Calculated properties

- Sc3Hf2Cu3 in #71: r2SCAN meta-GGA interband ε_2 at 3 eV 12, interband ε_2 at 5 eV 7.8